Computed values

Task: estimate the hybrid DFT (HSE06) result for a vacancy of Ge next to interstitial F in zinc-blende SiGe in F-43m (an ordered alloy, charge -1, spin 1, about Cs symmetry, nucleus: Si with 4 Ge at 2.40 Å, 6.09 Å from the atom with the most spin, mean of 2 alike) (remark: the isotropic part lacks core polarization).
Answer: isotropic HFCC of ²⁹Si -6.95 MHz and ²⁹Si dipolar hyperfine coupling T (A∥ = a_iso + 2T) -0.83 MHz

Task: estimate the PBEsol on HSE06 geometries result for O on C's site next to a vacancy of Si in 3C-SiC in F-43m (3C polytype, charge +1, spin 3/2, about C3v symmetry, nucleus: Si with 4 C at 1.88 to 1.89 Å, 4.61 Å from the atom with the most spin, mean of 6 alike) (remark: a state with opposed spins is lower; not HSE06's ground state; the isotropic part lacks core polarization).
Answer: isotropic HFCC of ²⁹Si -2.13 MHz and ²⁹Si dipolar hyperfine coupling T (A∥ = a_iso + 2T) -0.47 MHz

Q: What does hybrid DFT (HSE06) give for the H-Mg pair (H_i–Mg_Si) in alpha-quartz silica (charge 0, spin 1/2, about C1 symmetry, nucleus: Si with 4 O at 1.61 Å, 1.61 Å from the atom with the most spin) (remark: the isotropic part lacks core polarization)?
A: The isotropic HFCC of ²⁹Si is 20.4 MHz and the ²⁹Si dipolar hyperfine coupling T (A∥ = a_iso + 2T) is 0.61 MHz.

Task: estimate the r2SCAN on HSE06 geometries result for F on O's site next to a vacancy of N in Si2N2O in Cmc21 (charge +1, spin 1/2, about C1 symmetry, nucleus: Si with 1 O at 1.62 Å and 3 N at 1.71 to 1.72 Å, 2.92 Å from the atom with the most spin) (remark: this charge is never the stable one; the isotropic part lacks core polarization).
Answer: isotropic HFCC of ²⁹Si -21.0 MHz and ²⁹Si dipolar hyperfine coupling T (A∥ = a_iso + 2T) -1.86 MHz

Task: estimate the PBEsol on HSE06 geometries result for an As interstitial (As_i) in silicon (charge 0, spin 1/2, about Cs symmetry, nucleus: Si with 4 Si at 2.36 to 2.39 Å, 3.04 Å from the atom with the most spin, mean of 2 alike) (remark: the isotropic part lacks core polarization).
Answer: isotropic HFCC of ²⁹Si -63.0 MHz and ²⁹Si dipolar hyperfine coupling T (A∥ = a_iso + 2T) -1.28 MHz

Task: estimate the PBEsol on HSE06 geometries result for an Y-for-Si substitution (Y_Si) in beta-silicon nitride in P6_3/m, hexagonal (charge 0, spin 1/2, about Cs symmetry, nucleus: Si with 4 N at 1.71 to 1.75 Å, 1.73 Å from the atom with the most spin) (remark: the isotropic part lacks core polarization).
Answer: isotropic HFCC of ²⁹Si 17.1 MHz and ²⁹Si dipolar hyperfine coupling T (A∥ = a_iso + 2T) -0.21 MHz

Task: estimate the r2SCAN on HSE06 geometries result for the H-N pair (H_i–N_O) in hafnium silicate in I4_1/amd, tetragonal (charge -1, spin 1/2, about C1 symmetry, nucleus: Si with 4 O at 1.61 to 1.63 Å, 3.68 Å from the atom with the most spin) (remark: this charge is never the stable one; the isotropic part lacks core polarization).
Answer: isotropic HFCC of ²⁹Si -2.45 MHz and ²⁹Si dipolar hyperfine coupling T (A∥ = a_iso + 2T) -1.12 MHz